Computed values

crystal  symmetry  case  method  remark  result
tetragonal Rh-Ni-Al compound RhNi₂Al₃  P4/mmm  -  DFT (LDA)  doubtful: it includes the strain energy of another functional's geometry  formation enthalpy -0.82 eV atom⁻¹
trigonal magnesium actinium rhenium oxide (MgAcReO₆)  P312  -  SevenNet-0 (machine-learned potential)  without LO-TO splitting  highest optical phonon frequency at Γ 743 cm^-1
lithium indium fluoride (LiInF₃)  -  (001)-oriented film, about 13 Å thick (on the ordered crystal's own axes), with Ga for the outermost In  DFT-r2SCAN  -  electronic DOS in a window of about ±0.2 eV centered on the Fermi energy 0.343 states/eV per atom
rhombohedral cesium beryllium bromide (CsBeBr₃)  R3m  Cl_{Br} defect, 1 in 27  DFT-r2SCAN  -  substitution energy -0.47 eV